Computed values

Calculations on the decomposition of MoOI3* into MoI3* and O* over the Mo/Si-terminated (110) facet of MoSi2 in its tetragonal phase with rev-vdW-DF2 (remark: this method missed its lab check; the barrier may be far too high, as the top wasn't joined to the reactant; no saddle, as the path falls straight to the products) yield an energy barrier of the proposed pathway from the adsorbed reactant of 0.84 eV.

Calculations on the reaction SiBr2N(CH3)2* → SiBrN(CH3)2* + Br* on Si-terminated HfSi(210) (axes b < c < a) with optB88-vdW//rev-vdW-DF2 (remark: the same calculation in rev-vdW-DF2 missed its lab check; a bond is so stretched that an adsorbate may be little more than its pieces; no saddle was found on the path) yield an energy barrier of the proposed pathway from the adsorbed reactant of 0.01 eV.

Calculations on the cleavage of one Br atom from adsorbed SiBrI to form SiI* and Br* on the Sc/Si termination of ScSi(010) (axes chosen so that c < a < b) with optB88-vdW//rev-vdW-DF2 (remark: the same calculation in rev-vdW-DF2 missed its lab check; no saddle was found on the path; further bonds break past the saddle) yield an energy barrier of the proposed pathway from the adsorbed reactant of 0.16 eV.

Calculations on the Al(CH3)F* fragmentation step giving AlF* + CH3* on an Rh(100) slab with optB88-vdW//rev-vdW-DF2 (remark: the same calculation in rev-vdW-DF2 missed its lab check; no saddle was found on the path) yield an energy barrier of the proposed pathway from the adsorbed reactant of 0.00 eV.